Computed values

[Stillinger-Weber (force field)] zinc-blende mercury(II) selenide (F-43m), +1.5% biaxial strain in the (001) plane, other dimensions held: ΔE vs. the undeformed cell = 4.344 meV per atom, mean in-plane stress σ_∥ (positive = tensile) = 1.604 GPa
[PET-MAD-S 1.6 (machine-learned potential)] ordered TiSi0.75Ge0.25 (Cmmm), +1.2% shear strain between [010] and [001]: ΔE vs. the undeformed cell = 0.166 meV per atom, shear stress σ_s = 0.171 GPa
[rigid-ion Morse (force field)] BST 50/50 (P4/mmm), +1.2% biaxial strain in the (100) plane: ΔE vs. the undeformed cell = 2.417 meV per atom, mean in-plane stress σ_∥ (positive = tensile) = 2.557 GPa
[DFT-PBE] body-centered tetragonal zinc monoxide, +2% uniaxial strain along [001]: ΔE vs. the undeformed cell = 2.079 meV per atom, applied uniaxial stress (σ > 0 for tension) = 2.423 GPa
[MACE-MPA-0 (machine-learned potential)] cubic strontium titanium trioxide (Pm-3m), -4.5% uniaxial strain along [111]: ΔE vs. the undeformed cell = 22.15 meV per atom, applied uniaxial stress (σ > 0 for tension) = -12.86 GPa
[rev-vdW-DF2] BaPbO2 (Pma2), +3% uniaxial strain along [100]: ΔE vs. the undeformed cell = 4.458 meV per atom, applied uniaxial stress (σ > 0 for tension) = 2.449 GPa
[Stillinger-Weber (force field)] ordered Cd0.5Zn0.5S (R3m), -0.5% biaxial strain in the (10-10) plane: ΔE vs. the undeformed cell = 0.522 meV per atom, mean in-plane stress σ_∥ (positive = tensile) = -0.761 GPa
[DFT-PBE] indium(II) sulfide, 2D form, +0.8% uniaxial strain in its plane, at right angles to a shortest lattice vector: ΔE vs. the undeformed cell = 0.206 meV per atom, 2D uniaxial stress σ (positive in tension) = 0.428 N/m
[MACE-MPA-0+D3(BJ) (machine-learned potential)] cubic gallium mononitride, +2.25% uniaxial strain along [111], other dimensions held: ΔE vs. the undeformed cell = 6.427 meV per atom, applied uniaxial stress (σ > 0 for tension) = 7.994 GPa
[MACE-MPA-0 (machine-learned potential)] ordered TiSi0.5Ge0.5 (C2/m), -3.6% biaxial strain in the (010) plane: ΔE vs. the undeformed cell = 23.69 meV per atom, mean in-plane stress σ_∥ (positive = tensile) = -6.973 GPa
[r²SCAN+D3(BJ)] NaCdSb (Pnma), +2.4% biaxial strain in the (100) plane, other dimensions held: ΔE vs. the undeformed cell = 9.454 meV per atom, mean in-plane stress σ_∥ (positive = tensile) = 2.256 GPa
[MACE-MPA-0 (machine-learned potential)] CoNi2Cu2 (R3m), -0.75% biaxial strain in the (0001) plane: ΔE vs. the undeformed cell = 1.518 meV per atom, mean in-plane stress σ_∥ (positive = tensile) = -2.932 GPa
[CHGNet 0.3.0 (machine-learned potential)] BiSbSTe2 (Pm), +0.75% biaxial strain in the (001) plane (remark: doubtful: it relaxed to a cell whose proportions differ from the given one's by over 8%): ΔE vs. the undeformed cell = 0.219 meV per atom, mean in-plane stress σ_∥ (positive = tensile) = 0.132 GPa
[SevenNet-0 (machine-learned potential)] ordered Hf0.75Zr0.25N (Cmmm), +2% biaxial strain in the (001) plane: ΔE vs. the undeformed cell = 10.51 meV per atom, mean in-plane stress σ_∥ (positive = tensile) = 7.049 GPa
[PET-OMAD-S (machine-learned potential)] Y2Sc5N7 (R-3m), -2.25% biaxial strain in the (0001) plane, other dimensions held: ΔE vs. the undeformed cell = 19.17 meV per atom, mean in-plane stress σ_∥ (positive = tensile) = -11.89 GPa
[MACE-MPA-0 (machine-learned potential)] MnCo6Pt (P4/mmm), -0.75% biaxial strain in the (100) plane: ΔE vs. the undeformed cell = 1.013 meV per atom, mean in-plane stress σ_∥ (positive = tensile) = -1.867 GPa
[SevenNet-0 (machine-learned potential)] Pb2ZrTiO6 (Pmm2), -4.5% uniaxial strain along [010], other dimensions held: ΔE vs. the undeformed cell = 18.73 meV per atom, applied uniaxial stress (σ > 0 for tension) = -9.513 GPa
[PET-MAD-S 1.6+D3(BJ) (machine-learned potential)] Bi3SbTe6 (R3m), -3% biaxial strain in the (0001) plane, other dimensions held: ΔE vs. the undeformed cell = 15.50 meV per atom, mean in-plane stress σ_∥ (positive = tensile) = -2.613 GPa
[PET-MAD-S 1.6 (machine-learned potential)] Ti2MoIrSi4 (Pm), -4.5% biaxial strain in the (001) plane: ΔE vs. the undeformed cell = 39.92 meV per atom, mean in-plane stress σ_∥ (positive = tensile) = -8.386 GPa
[MACE-MPA-0 (machine-learned potential)] MoSi2-type TaNi2, +2.25% biaxial strain in the (100) plane: ΔE vs. the undeformed cell = 9.980 meV per atom, mean in-plane stress σ_∥ (positive = tensile) = 5.113 GPa
[DFT-PBEsol] Sn2GeSiO8 (I-4), +1.5% biaxial strain in the (100) plane: ΔE vs. the undeformed cell = 3.079 meV per atom, mean in-plane stress σ_∥ (positive = tensile) = 3.388 GPa
[GFN1-xTB (tight binding)] ordered Zr0.25Ti0.75O2 (C222), +3% biaxial strain in the (010) plane: ΔE vs. the undeformed cell = 11.67 meV per atom, mean in-plane stress σ_∥ (positive = tensile) = 5.704 GPa
[PET-OMat-S (machine-learned potential)] Ta5Ti2Ru7 (P4/mmm), +1.5% biaxial strain in the (001) plane, other dimensions held: ΔE vs. the undeformed cell = 10.58 meV per atom, mean in-plane stress σ_∥ (positive = tensile) = 7.009 GPa
[PET-MAD-S 1.6 (machine-learned potential)] HfZr2TiN4 (Pmm2), +1.5% uniaxial strain along [100], other dimensions held: ΔE vs. the undeformed cell = 2.996 meV per atom, applied uniaxial stress (σ > 0 for tension) = 5.515 GPa
[rev-vdW-DF2] PdSeS (P21/c), +2% uniaxial strain along [001], other dimensions held (remark: doubtful): ΔE vs. the undeformed cell = 3.479 meV per atom
[Stillinger-Weber (force field)] ordered Cd0.375Zn0.625S (P3m1), +3% uniaxial strain along [1-100], other dimensions held: ΔE vs. the undeformed cell = 8.376 meV per atom, applied uniaxial stress (σ > 0 for tension) = 4.111 GPa
[DFT-PBE] ScBiO2Te (I4mm), -3% biaxial strain in the (110) plane: ΔE vs. the undeformed cell = 17.48 meV per atom, mean in-plane stress σ_∥ (positive = tensile) = -5.250 GPa
[PET-OMat-S (machine-learned potential)] cubic trilithium bismuthide, -1.5% uniaxial strain along [111]: ΔE vs. the undeformed cell = 1.063 meV per atom, applied uniaxial stress (σ > 0 for tension) = -1.232 GPa
[DFT-PBEsol] ordered In0.75Al0.25Sb (Pmm2), +1.5% biaxial strain in the (100) plane, other dimensions held: ΔE vs. the undeformed cell = 3.550 meV per atom, mean in-plane stress σ_∥ (positive = tensile) = 1.425 GPa
[GFN1-xTB (tight binding)] CoNi3Si8 (Pm-3m), +1.5% biaxial strain in the (001) plane: ΔE vs. the undeformed cell = 1.406 meV per atom, mean in-plane stress σ_∥ (positive = tensile) = 0.984 GPa
[PET-OMat-S+D3(BJ) (machine-learned potential)] ditantalum pentoxide (Pmm2), -0.8% uniaxial strain along [010]: ΔE vs. the undeformed cell = 0.570 meV per atom, applied uniaxial stress (σ > 0 for tension) = -1.831 GPa
[DFT-PBE] TiSiC2 (P63mc), +1.5% uniaxial strain along [0001]: ΔE vs. the undeformed cell = 2.489 meV per atom, applied uniaxial stress (σ > 0 for tension) = 4.720 GPa